- triclinic Sn3Pb5TiRb2Cs10S4 (space group P-1): r2SCAN+rVV10 bulk modulus 11 GPa
- Al2O3 (space group P2/m): DFT (r2SCAN) bulk modulus 102 GPa; vs lab value: Al2O3 (phase not stated): bulk modulus 250.5 GPa (isothermal, ultrasonic)